Simulation summary

Task: estimate the r2SCAN+rVV10 result for Rb4Ag3Cl10 in I4/mmm.
Answer: plasma frequency 2.45 eV, rms Fermi velocity 4.92 ×10⁵ m/s, resistivity times mean free path 45.5 ×10⁻¹⁶ Ω m², lowest plasma frequency 0.27 eV, highest plasma frequency 3.00 eV and resistivity times mean free path along best axis 30.6 ×10⁻¹⁶ Ω m²

Q: What does r2SCAN give for monoclinic Zr6MoIn5 in P2/m?
A: The plasma frequency is 2.45 eV, the rms Fermi velocity is 2.60 ×10⁵ m/s, the resistivity times mean free path is 22.9 ×10⁻¹⁶ Ω m², the lowest plasma frequency is 2.29 eV, the highest plasma frequency is 2.54 eV and the resistivity times mean free path along best axis is 20.5 ×10⁻¹⁶ Ω m².

Q: What does r2SCAN give for cubic Sr3Pd4Ge4 in I-43m?
A: The plasma frequency is 3.46 eV, the rms Fermi velocity is 4.25 ×10⁵ m/s and the resistivity times mean free path is 18.7 ×10⁻¹⁶ Ω m².

Q: What does r2SCAN give for SrZr2F11 in Ibam?
A: The plasma frequency is 0.50 eV, the rms Fermi velocity is 0.43 ×10⁵ m/s, the resistivity times mean free path is 93.0 ×10⁻¹⁶ Ω m², the lowest plasma frequency is 0.32 eV, the highest plasma frequency is 0.69 eV and the resistivity times mean free path along best axis is 54.9 ×10⁻¹⁶ Ω m².

Q: What does r2SCAN give for tetragonal NiIr2Pt in P4mm?
A: The plasma frequency is 5.14 eV, the rms Fermi velocity is 3.79 ×10⁵ m/s, the resistivity times mean free path is 7.61 ×10⁻¹⁶ Ω m², the lowest plasma frequency is 4.14 eV, the highest plasma frequency is 5.58 eV and the resistivity times mean free path along best axis is 6.52 ×10⁻¹⁶ Ω m².

Task: estimate the r2SCAN result for orthorhombic YZr2Pb in Cmcm.
Answer: plasma frequency 1.82 eV, rms Fermi velocity 2.96 ×10⁵ m/s, resistivity times mean free path 47.9 ×10⁻¹⁶ Ω m², lowest plasma frequency 0.85 eV, highest plasma frequency 2.53 eV and resistivity times mean free path along best axis 26.5 ×10⁻¹⁶ Ω m²

Q: What does r2SCAN give for tetragonal Fe3Ni12Cu in P4/mmm?
A: The plasma frequency is 6.04 eV, the rms Fermi velocity is 4.92 ×10⁵ m/s, the resistivity times mean free path is 9.01 ×10⁻¹⁶ Ω m², the lowest plasma frequency is 5.92 eV, the highest plasma frequency is 6.10 eV and the resistivity times mean free path along best axis is 8.27 ×10⁻¹⁶ Ω m².

Task: estimate the r2SCAN result for hexagonal LaCuAl in P-62m.
Answer: plasma frequency 2.36 eV, rms Fermi velocity 2.88 ×10⁵ m/s, resistivity times mean free path 28.8 ×10⁻¹⁶ Ω m², lowest plasma frequency 1.92 eV, highest plasma frequency 3.05 eV and resistivity times mean free path along best axis 16.4 ×10⁻¹⁶ Ω m²

Q: What does r2SCAN give for monoclinic Ca2Mg3Ir2Ga in Cm?
A: The plasma frequency is 3.53 eV, the rms Fermi velocity is 4.46 ×10⁵ m/s, the resistivity times mean free path is 19.5 ×10⁻¹⁶ Ω m², the lowest plasma frequency is 2.76 eV, the highest plasma frequency is 4.05 eV and the resistivity times mean free path along best axis is 14.1 ×10⁻¹⁶ Ω m².

Task: estimate the r2SCAN result for tetragonal SrCu4Al8 in I4/mmm.
Answer: plasma frequency 4.63 eV, rms Fermi velocity 7.57 ×10⁵ m/s, resistivity times mean free path 18.5 ×10⁻¹⁶ Ω m², lowest plasma frequency 4.56 eV, highest plasma frequency 4.66 eV and resistivity times mean free path along best axis 18.2 ×10⁻¹⁶ Ω m²

Task: estimate the r2SCAN result for cubic Mn2TaSi in Fm-3m.
Answer: plasma frequency 3.18 eV, rms Fermi velocity 2.65 ×10⁵ m/s, resistivity times mean free path 13.5 ×10⁻¹⁶ Ω m² and spin polarisation of current -100 %

Q: What does r2SCAN give for orthorhombic ZrTiNi2 in Amm2?
A: The plasma frequency is 3.26 eV, the rms Fermi velocity is 3.37 ×10⁵ m/s, the resistivity times mean free path is 16.6 ×10⁻¹⁶ Ω m², the lowest plasma frequency is 2.96 eV, the highest plasma frequency is 3.78 eV and the resistivity times mean free path along best axis is 12.6 ×10⁻¹⁶ Ω m².

Q: What does r2SCAN give for Cu3Ag in Pmmm?
A: The plasma frequency is 8.33 eV, the rms Fermi velocity is 11.1 ×10⁵ m/s, the resistivity times mean free path is 8.06 ×10⁻¹⁶ Ω m², the lowest plasma frequency is 8.10 eV, the highest plasma frequency is 8.59 eV and the resistivity times mean free path along best axis is 7.71 ×10⁻¹⁶ Ω m².

Task: estimate the r2SCAN result for rhombohedral YMg2Ni9 in R-3m.
Answer: plasma frequency 3.49 eV, rms Fermi velocity 3.02 ×10⁵ m/s, resistivity times mean free path 13.9 ×10⁻¹⁶ Ω m², lowest plasma frequency 3.14 eV, highest plasma frequency 3.65 eV and resistivity times mean free path along best axis 13.0 ×10⁻¹⁶ Ω m²

Task: estimate the r2SCAN result for LaPdAgIn in R3m.
Answer: plasma frequency 4.40 eV, rms Fermi velocity 4.08 ×10⁵ m/s, resistivity times mean free path 13.3 ×10⁻¹⁶ Ω m², lowest plasma frequency 2.48 eV, highest plasma frequency 5.10 eV and resistivity times mean free path along best axis 10.9 ×10⁻¹⁶ Ω m²

Task: estimate the r2SCAN result for orthorhombic Y3Au4Al2 in Amm2.
Answer: plasma frequency 3.82 eV, rms Fermi velocity 4.14 ×10⁵ m/s, resistivity times mean free path 16.1 ×10⁻¹⁶ Ω m², lowest plasma frequency 2.88 eV, highest plasma frequency 5.10 eV and resistivity times mean free path along best axis 8.99 ×10⁻¹⁶ Ω m²

Task: estimate the r2SCAN result for orthorhombic Ca3Cu7Ge4 in Imm2.
Answer: plasma frequency 3.43 eV, rms Fermi velocity 5.13 ×10⁵ m/s, resistivity times mean free path 23.5 ×10⁻¹⁶ Ω m², lowest plasma frequency 2.25 eV, highest plasma frequency 4.75 eV and resistivity times mean free path along best axis 13.5 ×10⁻¹⁶ Ω m²

Task: estimate the r2SCAN result for tetragonal Sc4RuIr3 in I4/mmm.
Answer: plasma frequency 5.28 eV, rms Fermi velocity 7.91 ×10⁵ m/s, resistivity times mean free path 14.6 ×10⁻¹⁶ Ω m², lowest plasma frequency 5.18 eV, highest plasma frequency 5.33 eV and resistivity times mean free path along best axis 14.0 ×10⁻¹⁶ Ω m²

Q: What does r2SCAN give for monoclinic Ni7Sn8 in P2/m?
A: The plasma frequency is 4.13 eV, the rms Fermi velocity is 5.54 ×10⁵ m/s, the resistivity times mean free path is 17.3 ×10⁻¹⁶ Ω m², the lowest plasma frequency is 2.62 eV, the highest plasma frequency is 5.53 eV and the resistivity times mean free path along best axis is 10.3 ×10⁻¹⁶ Ω m².

Q: What does r2SCAN give for orthorhombic SrMg6Ag6 in Immm?
A: The plasma frequency is 5.32 eV, the rms Fermi velocity is 7.52 ×10⁵ m/s, the resistivity times mean free path is 14.3 ×10⁻¹⁶ Ω m², the lowest plasma frequency is 5.08 eV, the highest plasma frequency is 5.71 eV and the resistivity times mean free path along best axis is 12.6 ×10⁻¹⁶ Ω m².

Q: What does r2SCAN give for tetragonal Y2Ga9Al in P4/mmm?
A: The plasma frequency is 5.89 eV, the rms Fermi velocity is 8.02 ×10⁵ m/s, the resistivity times mean free path is 12.4 ×10⁻¹⁶ Ω m², the lowest plasma frequency is 5.21 eV, the highest plasma frequency is 6.21 eV and the resistivity times mean free path along best axis is 11.7 ×10⁻¹⁶ Ω m².

Task: estimate the r2SCAN result for tetragonal CaLa2In in P4/mmm.
Answer: plasma frequency 2.87 eV, rms Fermi velocity 3.55 ×10⁵ m/s, resistivity times mean free path 22.2 ×10⁻¹⁶ Ω m², lowest plasma frequency 1.72 eV, highest plasma frequency 3.29 eV and resistivity times mean free path along best axis 17.4 ×10⁻¹⁶ Ω m²

Q: What does r2SCAN give for Pd4Bi in Imma?
A: The plasma frequency is 2.63 eV, the rms Fermi velocity is 2.20 ×10⁵ m/s, the resistivity times mean free path is 18.8 ×10⁻¹⁶ Ω m², the lowest plasma frequency is 2.44 eV, the highest plasma frequency is 2.80 eV and the resistivity times mean free path along best axis is 17.2 ×10⁻¹⁶ Ω m².

Q: What does r2SCAN give for orthorhombic ZrFeGa in Imma?
A: The plasma frequency is 3.73 eV, the rms Fermi velocity is 3.78 ×10⁵ m/s, the resistivity times mean free path is 14.5 ×10⁻¹⁶ Ω m², the lowest plasma frequency is 2.91 eV, the highest plasma frequency is 4.15 eV and the resistivity times mean free path along best axis is 12.0 ×10⁻¹⁶ Ω m².

Q: What does r2SCAN give for ScMg4 in I4/m?
A: The plasma frequency is 4.58 eV, the rms Fermi velocity is 5.42 ×10⁵ m/s, the resistivity times mean free path is 13.7 ×10⁻¹⁶ Ω m², the lowest plasma frequency is 4.54 eV, the highest plasma frequency is 4.65 eV and the resistivity times mean free path along best axis is 13.7 ×10⁻¹⁶ Ω m².

Task: estimate the r2SCAN result for monoclinic PdSnAs in P2_1/c.
Answer: plasma frequency 2.68 eV, rms Fermi velocity 5.83 ×10⁵ m/s, resistivity times mean free path 42.0 ×10⁻¹⁶ Ω m², lowest plasma frequency 2.24 eV, highest plasma frequency 3.40 eV and resistivity times mean free path along best axis 26.4 ×10⁻¹⁶ Ω m²

Q: What does r2SCAN give for monoclinic CrPdPt3 in C2/m?
A: The plasma frequency is 2.94 eV, the rms Fermi velocity is 2.33 ×10⁵ m/s, the resistivity times mean free path is 15.3 ×10⁻¹⁶ Ω m², the lowest plasma frequency is 2.53 eV, the highest plasma frequency is 3.27 eV and the resistivity times mean free path along best axis is 12.7 ×10⁻¹⁶ Ω m².

Q: What does r2SCAN give for monoclinic Sr4Pd2In3 in C2/m?
A: The plasma frequency is 2.96 eV, the rms Fermi velocity is 4.76 ×10⁵ m/s, the resistivity times mean free path is 29.5 ×10⁻¹⁶ Ω m², the lowest plasma frequency is 2.39 eV, the highest plasma frequency is 3.72 eV and the resistivity times mean free path along best axis is 19.6 ×10⁻¹⁶ Ω m².

Task: estimate the r2SCAN result for rhombohedral V3Fe3Al2 in R3m.
Answer: plasma frequency 0.22 eV, rms Fermi velocity 1.24 ×10⁵ m/s, lowest plasma frequency 0.20 eV, highest plasma frequency 0.23 eV and spin polarisation of current 18 %

Task: estimate the r2SCAN result for orthorhombic perovskite SrNbO3.
Answer: plasma frequency 4.71 eV, rms Fermi velocity 6.67 ×10⁵ m/s, resistivity times mean free path 14.9 ×10⁻¹⁶ Ω m², lowest plasma frequency 4.68 eV, highest plasma frequency 4.72 eV and resistivity times mean free path along best axis 14.7 ×10⁻¹⁶ Ω m²

Task: estimate the r2SCAN result for YZnGe in P-6m2.
Answer: plasma frequency 4.36 eV, rms Fermi velocity 6.13 ×10⁵ m/s, resistivity times mean free path 16.4 ×10⁻¹⁶ Ω m², lowest plasma frequency 3.93 eV, highest plasma frequency 4.56 eV and resistivity times mean free path along best axis 15.6 ×10⁻¹⁶ Ω m²

Task: estimate the r2SCAN+rVV10 result for Cs2HgOH in P21/m.
Answer: plasma frequency 2.52 eV, rms Fermi velocity 4.14 ×10⁵ m/s, resistivity times mean free path 33.7 ×10⁻¹⁶ Ω m², lowest plasma frequency 0.95 eV, highest plasma frequency 3.72 eV and resistivity times mean free path along best axis 15.8 ×10⁻¹⁶ Ω m²